Calculated properties

cubic zinc-blende Al0.83Sc0.17N with 2.08% of the cations substituted by La, σ = 0, single SQS configuration, Al39Sc8LaN48 by PBEsol (remark: not checked against measurements) → a-axis lattice constant 4.478 Å
Pca2₁ Hf0.5Zr0.5O2 with 6.25% Ti on the cation sites, (001) film, 0% epitaxial strain, one Hf15Zr15Ti2O64 SQS supercell by r2SCAN+rVV10 (remark: not checked against measurements) → a-axis lattice constant 5.243 Å, lattice constant b 5.019 Å, unit-cell parameter c 5.049 Å
RP-structured Ca3Hf2O7, Cmc21, zero stress, ideal RP cell axes, a ≤ b by LDA (remark: this method missed its lab check) → a-axis lattice constant 3.966 Å, lattice parameter b 3.966 Å, c-axis length 19.468 Å, cell volume divided by the number of formula units 153.05 Å^3
As2 Zr3 [Pnma], setting with b shortest and a longest by r2SCAN → cell parameter a 10.589 Å, lattice parameter b 3.764 Å, c-axis length 10.143 Å